* Co1 Ga1 Ni1 Zr1 (F-43m): r²SCAN Zr 4d orbital occupancy per atom 3.3, centre of gravity of the occupied Zr 4d states with respect to the Fermi energy -2.80 eV, Co 3d orbital occupancy per atom 7.8, centre of gravity of the occupied Co 3d states with respect to the Fermi energy -2.31 eV, Ni 3d orbital occupancy per atom 8.8, centre of gravity of the occupied Ni 3d states with respect to the Fermi energy -2.52 eV
* C8H26O4Pt2 (P-1): r2SCAN+rVV10 O 2p orbital occupancy per atom 4.8, occupied O 2p band center relative to the valence band maximum -3.98 eV
* ZrTa2NbB4 (Pmm2): r²SCAN Zr 4d orbital occupancy per atom 3.0, centre of gravity of the occupied Zr 4d states with respect to the Fermi energy -2.41 eV, Ta 5d orbital occupancy per atom 3.9, centre of gravity of the occupied Ta 5d states with respect to the Fermi energy -2.69 eV, Nb 4d orbital occupancy per atom 4.1, centre of gravity of the occupied Nb 4d states with respect to the Fermi energy -2.88 eV
* Ti5Ta5Si6 (Amm2): r²SCAN Ti 3d orbital occupancy per atom 3.0, centre of gravity of the occupied Ti 3d states with respect to the Fermi energy -1.85 eV, Ta 5d orbital occupancy per atom 4.1, centre of gravity of the occupied Ta 5d states with respect to the Fermi energy -2.42 eV, Si 3p orbital occupancy per atom 3.0, centre of gravity of the occupied Si 3p states with respect to the Fermi energy -3.54 eV
* Au1 Ga2 Sc4 Zn1 (R-3m): r²SCAN Sc 3d orbital occupancy per atom 1.9, centre of gravity of the occupied Sc 3d states with respect to the Fermi energy -2.07 eV, Au 5d orbital occupancy per atom 9.5, centre of gravity of the occupied Au 5d states with respect to the Fermi energy -5.34 eV, Zn 3d orbital occupancy per atom 9.9, centre of gravity of the occupied Zn 3d states with respect to the Fermi energy -7.54 eV
* C1 Cs1 N5 (P21/c): r²SCAN Cs 5p orbital occupancy per atom 6.0, occupied Cs 5p band center relative to the valence band maximum -6.42 eV, C 2p orbital occupancy per atom 2.1, occupied C 2p band center relative to the valence band maximum -5.70 eV, N 2p orbital occupancy per atom 3.3, occupied N 2p band center relative to the valence band maximum -3.70 eV
* C1 N1 Sn1 Y3 (P-3m1): r²SCAN C 2p orbital occupancy per atom 3.3, centre of gravity of the occupied C 2p states with respect to the Fermi energy -0.98 eV, N 2p orbital occupancy per atom 4.1, centre of gravity of the occupied N 2p states with respect to the Fermi energy -3.46 eV
* Ba2LaBiO6 (P21/c): r²SCAN Bi 6s orbital occupancy per atom 1.0, occupied Bi 6s band center relative to the valence band maximum -7.77 eV, Bi 6p orbital occupancy per atom 1.1, occupied Bi 6p band center relative to the valence band maximum -3.20 eV, O 2p orbital occupancy per atom 5.0, occupied O 2p band center relative to the valence band maximum -1.17 eV